Calculated properties

According to PBEsol, the band of the bend of OH bonded to three Hf (mixed with the twist of NH2 bonded to two Hf; the lower in wavenumber of 2 such; one mode per cell) at the reacting site after the step N-H* + HfCl4 → N-HfCl3* + HCl on aminated m-HfO2(001) carrying 3.8 μ2-NH2 and 3.8 μ2-OH per nm² (lateral cell size 1.1 nm²) (remark: such values missed their lab check in r2SCAN+rVV10; the product may have lower forms) has a band position (harmonic approximation) of 682 cm⁻¹.